First-principles data

A 2D form of 3R-gallium selenide (4 layers) was studied in r²SCAN+rVV10 (remark: doubtful), where its ionisation energy equals 5.51 eV. Experimentally, GaSe (phase not stated) has an ionisation energy of 5.4 eV.
Within PBE, the (100) surface of monoclinic Pb6S5Se [No. 12] (18.9 Å film) is found to have an ionisation energy of 4.14 eV.
The (100) surface of orthorhombic HZO [No. 59] (7.1 Å film) was studied in HSE06@PBE, where its ionisation energy equals 7.02 eV.
Within HSEsol, the (10-10) surface of rhombohedral WTeO6 [No. 148] (4.4 Å film) is found to have an ionisation energy of 10.06 eV.
Within PBE0@PBE, a 2D form of rhombohedral In2SeS [No. 160] (2 layers) (remark: doubtful) is found to have an ionisation energy of 6.79 eV.
A 2D form of monoclinic CrAgP2Se6 [No. 5] (1 layer) was studied in PBE, where its ionisation energy equals 5.33 eV.
The (010) surface of baddeleyite-type titanium dioxide (9.7 Å film) was studied in PBEsol, where its ionisation energy equals 4.16 eV. In experiments on TiO2 (anatase, I41/amd), the ionisation energy is 7.3 eV (valence band maximum relative to vacuum).
Within rev-vdW-DF2, a 2D form of trigonal InScSe3 [No. 156] (1 layer) (remark: doubtful) is found to have an ionisation energy of 4.95 eV.
Within PBEsol, the (11-20) surface of In2Ga3As5 [R3m] (4.1 Å film) is found to have an ionisation energy of 5.21 eV.
Within HSE03, the (11-20) surface of rhombohedral Al2In3As5 [No. 160] (4.2 Å film) is found to have an ionisation energy of 5.66 eV.
Within HSE06@PBE, the (100) surface of orthorhombic AlGaInSb3 [No. 44] (8.9 Å film) is found to have an ionisation energy of 4.87 eV.
The (110) surface of zinc-blende GaAs [F-43m] (18.1 Å film) was studied in r2SCAN, where its ionisation energy equals 5.17 eV. In the lab, it shows an ionisation energy of 5.4 eV (single crystal, (110) face, cleaved surface, photoelectric yield spectra).
Within PBEsol, Sb substituting for Cd in a sheet of CdCl2 (25% Sb) is found to have an ionisation energy of 5.02 eV.
Within PBE, a 2D form of tungsten disulfide is found to have an ionisation energy of 5.70 eV.
A 2D form of B6C3Se2S was studied in LDA (remark: doubtful), where its ionisation energy equals 4.87 eV.
Within PBE+D3(BJ), a 2D form of monoclinic WMoS4 [No. 12] (2 layers) is found to have an ionisation energy of 5.34 eV.
Within optB88-vdW, a sheet of BiInSe3 [C2/m] (2 layers) is found to have an ionisation energy of 5.91 eV.
Within PBE, a neutral selenium vacancy (V_Se) (6-fold site) in a sheet of yttrium(III) selenide (35-atom cell) is found to have an ionisation energy of 5.34 eV.
The (110) surface of cubic strontium hydride [No. 225] (8.3 Å film) was studied in r2SCAN, where its ionisation energy equals 3.62 eV.
Within PBE, the (11-20) surface of trigonal Zn2SeTe [No. 156] (8.4 Å film) is found to have an ionisation energy of 5.54 eV.
Within HSE06, a sheet of 1T-SnSe2 [P-3m1] (3 layers) is found to have an ionisation energy of 6.41 eV.
The (11-20) surface of trigonal GaAlP2 [No. 156] (7.8 Å film) was studied in LDA, where its ionisation energy equals 5.88 eV.
Within PBE, the (110) surface of indium arsenide (8.8 Å film) is found to have an ionisation energy of 4.91 eV. When it is measured, the ionisation energy is 5.37 eV (single crystal, (110) face, 1x1 surface).
A 2D form of monoclinic BiSb3Te6 [No. 6] (2 layers) was studied in LDA, where its ionisation energy equals 5.00 eV.
Within PBEsol, the (11-20) surface of trigonal AlInCO [No. 156] (3.4 Å film) is found to have an ionisation energy of 5.11 eV.
Within r2SCAN, a neutral Se-on-Te antisite (site 2 of 3) in a sheet of Sb4SeTe5 (20-atom cell) (remark: doubtful) is found to have an ionisation energy of 5.22 eV.
The (100) surface of Sc2AlN3 [Cmc21] (5.3 Å film) was studied in LDA, where its ionisation energy equals 3.19 eV.
The (110) surface of B2 cesium chloride (14.4 Å film) was studied in HSE06@PBE, where its ionisation energy equals 6.44 eV. When CsCl (Pm-3m) is measured, the ionisation energy is 7.71 eV (photoelectric threshold).
Within HSE06@PBE, a 2D form of beta-tellurium dioxide (2 layers) is found to have an ionisation energy of 6.64 eV.
A 2D form of PtSnSe2S2 was studied in PBEsol, where its ionisation energy equals 5.44 eV.
The (100) surface of tetragonal BiCuOTe [No. 129] (8.0 Å film) was studied in PBE+D3(BJ), where its ionisation energy equals 3.73 eV.
The (11-20) surface of MgCd3Te4 [R3m] (11.5 Å film) was studied in LDA, where its ionisation energy equals 5.47 eV.